DFT results

Q: What does r2SCAN+rVV10 give for Bi6AuPt [R-3, rhombohedral]?
A: The permittivity at 633 nm (ε1) is -19 and the permittivity at 633 nm (ε2) is 23.

Q: What does r2SCAN+SOC give for W4LaNa5O16 [I41/a, tetragonal]?
A: The valence spin splitting is 0.00 meV, the valence spin splitting coefficient α is 0.00 eV Å, the conduction spin splitting is 0.00 meV and the conduction spin splitting coefficient α is 0.00 eV Å.

Q: What does r²SCAN give for SnNi6La12 [Im-3, cubic]?
A: The absorption of a small sphere in water (400 to 700 nm) is 18 μm²/μm³ and the absorption of a small sphere in water (700 to 1350 nm) is 5.0 μm²/μm³.

Q: What does r²SCAN give for InPd3Hf2 [Cmmm, orthorhombic]?
A: The formation energy is -0.64 eV/atom.

Q: What does r²SCAN give for ScAu4Al3 [R-3m]?
A: The electrons per atom (filled shells, Sc 3d) is 2.0, the band centre from the Fermi level (filled shells, Sc 3d) is -2.26 eV, the electrons per atom (filled shells, Au 5d) is 9.6, the band centre from the Fermi level (filled shells, Au 5d) is -5.66 eV, the electrons per atom (filled shells, Al 3p) is 2.4 and the band centre from the Fermi level (filled shells, Al 3p) is -4.43 eV.

Q: What does r2SCAN shifted to the HSE06 gap give for PbCeF6 [P2/c]?
A: The refractive index at 589 nm (at 15° from c) is 1.82, the refractive index at 589 nm (along b) is 1.85 and the refractive index at 589 nm (at 16° from a) is 1.91.

Task: estimate the r²SCAN result for NaPuWO8S [I-4, tetragonal].
Answer: sizes of spin moments (with spin-orbit coupling, Pu) 4.28 μB and net spin moment (with spin-orbit coupling) 4.84 μB per formula unit

Q: What does r²SCAN give for CuZr2As [P21/m, monoclinic]?
A: The volume is 18.0 Å³/atom.

Task: estimate the r²SCAN result for TiAgB [R-3m].
Answer: plasma frequency 2.47 eV, rms Fermi velocity 2.62 ×10⁵ m/s, resistivity times mean free path 23.1 ×10⁻¹⁶ Ω m², lowest plasma frequency 2.15 eV, highest plasma frequency 2.61 eV and resistivity times mean free path along best axis 21.2 ×10⁻¹⁶ Ω m²

Task: estimate the r2SCAN+rVV10 result for C6H14CuO8 [P21/c, monoclinic].
Answer: magnetisation 0.050 T

Task: estimate the r²SCAN result for CdAs2O6 [P-31m, trigonal].
Answer: mean electron effective mass 0.29 m_e

Task: estimate the r²SCAN result for Zn11Sc3 [Immm, orthorhombic].
Answer: elastic constant (C11) 163 GPa, elastic constant (C12) 78.5 GPa, elastic constant (C13) 48.9 GPa, elastic constant (C22) 102 GPa, elastic constant (C23) 87.8 GPa and elastic constant (C33) 137 GPa